Simulation summary

LAK on r2SCAN geometries gives an O atom (bonded to 2 In and 1 Ga at 1.85 to 2.25 Å) in amorphous InGaZnO4 (defect-free, quenched sample 5) (remark: such values missed their lab check; a learned potential made the glass) a ¹⁷O C_Q of -3.96 MHz.